Computed values

wurtzite gallium nitride, Ni substitutional on Ga, charge 0, spin 3/2, about C3v symmetry, nucleus: Ga with 4 N at 1.94 to 1.96 Å, 3.17 Å from the atom with the most spin, mean of 3 alike, the lower in isotropic coupling's size of 2 such by HSE06 hybrid DFT (remark: the isotropic part lacks core polarization) => ⁶⁹Ga principal hyperfine coupling constant (smallest in magnitude) -1.26 MHz, ⁶⁹Ga A-tensor eigenvalue of intermediate magnitude -3.26 MHz, largest-magnitude principal value of the ⁶⁹Ga hyperfine tensor -4.28 MHz
IGZO (P2/m), vanadium substitutional on Ga, Ga and Zn ordered in rows, charge +1, spin 1/2, about Cs symmetry, nucleus: Ga with 4 O at 1.85 to 1.87 Å, 3.23 Å from the atom with the most spin by HSE06 hybrid DFT (remark: the isotropic part lacks core polarization) => ⁶⁹Ga principal hyperfine coupling constant (smallest in magnitude) 1.24 MHz, ⁶⁹Ga A-tensor eigenvalue of intermediate magnitude 1.35 MHz, largest-magnitude principal value of the ⁶⁹Ga hyperfine tensor 2.73 MHz
monoclinic gallium oxide, P substitutional on O, charge +2, spin 1/2, on the O site with 3 Ga at a mean 1.91 Å, about C1 symmetry, nucleus: Ga with 5 O at 1.92 to 2.09 Å and 1 P at 2.38 Å, 2.38 Å from the atom with the most spin by HSE06 hybrid DFT (remark: this charge is never the stable one; the isotropic part lacks core polarization) => ⁶⁹Ga principal hyperfine coupling constant (smallest in magnitude) 128 MHz, ⁶⁹Ga A-tensor eigenvalue of intermediate magnitude 129 MHz, largest-magnitude principal value of the ⁶⁹Ga hyperfine tensor 169 MHz